Calculated properties

compound & space group & theory & result \\
\hline
Hf2MoIn & P4/mmm & r²SCAN & a-axis lattice constant 3.447 Å; lattice parameter c 6.697 Å; mass per unit volume 11.85 g cm⁻³; mean nearest-neighbor separation 2.911 Å \\
tetragonal La$_2$N$_2$Te$_2$Ti & #139 & PET-OMAD-S (machine-learned potential) & atomic volume 21.2 A^3/atom \\